ErMg$_{2}$(10-10) [P6$_{3}$/mmc], 5.3 Å thin film by GGA-PBEsol => DOS within ~0.2 eV of E$_{F}$ 3.420 states/eV per atom, near-E$_{F}$ spin polarization -68.66 %, largest atomic spin magnetic moment 2.349 μB
CuRh$_{3}$Zn$_{2}$(010) [Cmmm], 12.6 Å thin film by HSE (remark: doubtful: it includes the strain energy of another functional's geometry) => surface formation energy 1.72 J/m2
Y2IrPdC [P4/mmm], Lu substituting for Y, 1 in 12 by SCAN => DOS within ~0.4 eV of E$_{F}$ 0.389 states/eV per atom
AuBiOS [Cmme], neutral H in an interstitial position, 32-atom simulation cell by OFR2 => DOS within ~0.4 eV of E$_{F}$ 0.098 states/eV per atom